{"formula": "Sr2In3Sn", "sg": "Cm", "case": "119Sn Mössbauer spectrum", "xc": "DFT (r2SCAN)", "isomer shift against CaSnO3 or SnO2 (Sn) [mm/s]": 2.09, "quadrupole splitting (Sn) [mm/s]": -0.72, "field gradient Vzz (Sn) [×10²¹ V/m²]": 8.02, "field gradient's asymmetry (Sn)": 0.69}
{"formula": "Pd4Pt5Sn4", "sg": "I4/m", "case": "119Sn Mössbauer spectrum", "xc": "DFT (r2SCAN)", "isomer shift against CaSnO3 or SnO2 (Sn) [mm/s]": 1.47, "quadrupole splitting (Sn) [mm/s]": 0.84, "field gradient Vzz (Sn) [×10²¹ V/m²]": -8.91, "field gradient's asymmetry (Sn)": 0.92}
{"formula": "SnPtLu", "sg": "P-62m, No. 189", "case": "119Sn nuclear gamma resonance (NGR) spectrum", "xc": "DFT (r2SCAN)", "isomer shift against CaSnO3 or SnO2 (Sn) [mm/s]": 1.57, "quadrupole splitting (Sn) [mm/s]": -0.64, "field gradient Vzz (Sn) [×10²¹ V/m²]": 7.04, "field gradient's asymmetry (Sn)": 0.75}
{"formula": "SnPtS3", "sg": "Pnma, No. 62", "case": "119Sn nuclear gamma resonance (NGR) spectrum", "xc": "r²SCAN+rVV10", "isomer shift against CaSnO3 or SnO2 (Sn) [mm/s]": 3.32, "quadrupole splitting (Sn) [mm/s]": 1.56, "field gradient Vzz (Sn) [×10²¹ V/m²]": -17.4, "field gradient's asymmetry (Sn)": 0.71}
{"formula": "SnInMg", "sg": "I4mm, No. 107", "case": "119Sn nuclear gamma resonance (NGR) spectrum", "xc": "DFT (r2SCAN)", "isomer shift against CaSnO3 or SnO2 (Sn) [mm/s]": 2.66, "quadrupole splitting (Sn) [mm/s]": 0.41, "field gradient Vzz (Sn) [×10²¹ V/m²]": -4.98, "field gradient's asymmetry (Sn)": 0.00}
{"formula": "SnY6P3S2", "sg": "C2/m, No. 12", "case": "119Sn nuclear gamma resonance (NGR) spectrum", "xc": "DFT (r2SCAN)", "isomer shift against CaSnO3 or SnO2 (Sn) [mm/s]": 2.01, "quadrupole splitting (Sn) [mm/s]": -0.91, "field gradient Vzz (Sn) [×10²¹ V/m²]": 10.7, "field gradient's asymmetry (Sn)": 0.33}
{"formula": "SnIrPa", "sg": "F-43m, No. 216", "case": "119Sn nuclear gamma resonance (NGR) spectrum", "xc": "DFT (r2SCAN)", "isomer shift against CaSnO3 or SnO2 (Sn) [mm/s]": 1.76, "quadrupole splitting (Sn) [mm/s]": 0.00}
{"formula": "SnZrSb", "sg": "P4/nmm, No. 129", "case": "119Sn nuclear gamma resonance (NGR) spectrum", "xc": "DFT (r2SCAN)", "isomer shift against CaSnO3 or SnO2 (Sn) [mm/s]": 1.87, "quadrupole splitting (Sn) [mm/s]": 1.63, "field gradient Vzz (Sn) [×10²¹ V/m²]": -19.7, "field gradient's asymmetry (Sn)": 0.00}
{"formula": "Sn2Ga3RhSc3", "sg": "P-62m, No. 189", "case": "119Sn nuclear gamma resonance (NGR) spectrum", "xc": "DFT (r2SCAN)", "isomer shift against CaSnO3 or SnO2 (Sn) [mm/s]": 1.75, "quadrupole splitting (Sn) [mm/s]": 1.10, "field gradient Vzz (Sn) [×10²¹ V/m²]": -13.3, "field gradient's asymmetry (Sn)": 0.00}
{"formula": "Sn2Mg6Ge", "sg": "P-3m1, No. 164", "case": "119Sn nuclear gamma resonance (NGR) spectrum", "xc": "DFT (r2SCAN)", "isomer shift against CaSnO3 or SnO2 (Sn) [mm/s]": 1.71, "quadrupole splitting (Sn) [mm/s]": -0.20, "field gradient Vzz (Sn) [×10²¹ V/m²]": 2.47, "field gradient's asymmetry (Sn)": 0.00}
{"formula": "Y3CuSnS7", "sg": "P63", "case": "119Sn Mössbauer spectrum", "xc": "DFT (r2SCAN)", "isomer shift against CaSnO3 or SnO2 (Sn) [mm/s]": 1.37, "quadrupole splitting (Sn) [mm/s]": 0.27, "field gradient Vzz (Sn) [×10²¹ V/m²]": -3.27, "field gradient's asymmetry (Sn)": 0.00}
{"formula": "Sn2LaSe4", "sg": "Cmcm, No. 63", "case": "119Sn nuclear gamma resonance (NGR) spectrum", "xc": "r²SCAN+rVV10", "isomer shift against CaSnO3 or SnO2 (Sn) [mm/s]": 3.26, "quadrupole splitting (Sn) [mm/s]": 0.51, "field gradient Vzz (Sn) [×10²¹ V/m²]": -6.04, "field gradient's asymmetry (Sn)": 0.24}
{"formula": "SnMg7", "sg": "P-6m2, No. 187", "case": "119Sn nuclear gamma resonance (NGR) spectrum", "xc": "DFT (r2SCAN)", "isomer shift against CaSnO3 or SnO2 (Sn) [mm/s]": 2.27, "quadrupole splitting (Sn) [mm/s]": -0.28, "field gradient Vzz (Sn) [×10²¹ V/m²]": 3.33, "field gradient's asymmetry (Sn)": 0.00}
{"formula": "stannite SnFeCu2S4", "case": "119Sn nuclear gamma resonance (NGR) spectrum", "xc": "DFT (r2SCAN)", "isomer shift against CaSnO3 or SnO2 (Sn) [mm/s]": 1.79, "quadrupole splitting (Sn) [mm/s]": -0.10, "field gradient Vzz (Sn) [×10²¹ V/m²]": 1.19, "field gradient's asymmetry (Sn)": 0.11}
{"formula": "RaSnF4", "sg": "P4/nmm", "case": "119Sn Mössbauer spectrum", "xc": "r²SCAN+rVV10", "isomer shift against CaSnO3 or SnO2 (Sn) [mm/s]": 3.29, "quadrupole splitting (Sn) [mm/s]": 2.07, "field gradient Vzz (Sn) [×10²¹ V/m²]": -25.0, "field gradient's asymmetry (Sn)": 0.00}
{"formula": "Rb3SnS3", "sg": "C2/m", "case": "119Sn Mössbauer spectrum", "xc": "r²SCAN+rVV10", "isomer shift against CaSnO3 or SnO2 (Sn) [mm/s]": 1.49, "quadrupole splitting (Sn) [mm/s]": 0.40, "field gradient Vzz (Sn) [×10²¹ V/m²]": -4.86, "field gradient's asymmetry (Sn)": 0.06}
{"formula": "MoSn2F8", "sg": "P-1, No. 2", "case": "119Sn nuclear gamma resonance (NGR) spectrum", "xc": "r²SCAN+rVV10", "isomer shift against CaSnO3 or SnO2 (Sn) [mm/s]": 3.78, "quadrupole splitting (Sn) [mm/s]": 1.92, "field gradient Vzz (Sn) [×10²¹ V/m²]": -23.0, "field gradient's asymmetry (Sn)": 0.13}
{"formula": "SnKRbSe2S", "sg": "P-1, No. 2", "case": "119Sn nuclear gamma resonance (NGR) spectrum", "xc": "r²SCAN+rVV10", "isomer shift against CaSnO3 or SnO2 (Sn) [mm/s]": 1.45, "quadrupole splitting (Sn) [mm/s]": 1.25, "field gradient Vzz (Sn) [×10²¹ V/m²]": 13.1, "field gradient's asymmetry (Sn)": 1}
{"formula": "Sn3MgLa5", "sg": "P6_3/mcm, No. 193", "case": "119Sn nuclear gamma resonance (NGR) spectrum", "xc": "DFT (r2SCAN)", "isomer shift against CaSnO3 or SnO2 (Sn) [mm/s]": 1.90, "quadrupole splitting (Sn) [mm/s]": 0.55, "field gradient Vzz (Sn) [×10²¹ V/m²]": -6.49, "field gradient's asymmetry (Sn)": 0.42}
{"formula": "LaAuSn", "sg": "F-43m", "case": "119Sn Mössbauer spectrum", "xc": "DFT (r2SCAN)", "isomer shift against CaSnO3 or SnO2 (Sn) [mm/s]": 1.96, "quadrupole splitting (Sn) [mm/s]": 0.00}
{"formula": "In3Sn2", "sg": "R-3m", "case": "119Sn Mössbauer spectrum", "xc": "DFT (r2SCAN)", "isomer shift against CaSnO3 or SnO2 (Sn) [mm/s]": 2.93, "quadrupole splitting (Sn) [mm/s]": 0.06, "field gradient Vzz (Sn) [×10²¹ V/m²]": -0.70, "field gradient's asymmetry (Sn)": 0.00}
{"formula": "InSn2Te4", "sg": "I-42d", "case": "119Sn Mössbauer spectrum", "xc": "r²SCAN+rVV10", "isomer shift against CaSnO3 or SnO2 (Sn) [mm/s]": 3.06, "quadrupole splitting (Sn) [mm/s]": -0.17, "field gradient Vzz (Sn) [×10²¹ V/m²]": 2.05, "field gradient's asymmetry (Sn)": 0.35}
{"formula": "SrAu2Sn2", "sg": "I4/mmm", "case": "119Sn Mössbauer spectrum", "xc": "DFT (r2SCAN)", "isomer shift against CaSnO3 or SnO2 (Sn) [mm/s]": 1.94, "quadrupole splitting (Sn) [mm/s]": -0.49, "field gradient Vzz (Sn) [×10²¹ V/m²]": 5.95, "field gradient's asymmetry (Sn)": 0.00}
{"formula": "Sn2Au3Sb", "sg": "C2/c, No. 15", "case": "119Sn nuclear gamma resonance (NGR) spectrum", "xc": "DFT (r2SCAN)", "isomer shift against CaSnO3 or SnO2 (Sn) [mm/s]": 2.37, "quadrupole splitting (Sn) [mm/s]": 0.89, "field gradient Vzz (Sn) [×10²¹ V/m²]": -10.2, "field gradient's asymmetry (Sn)": 0.52}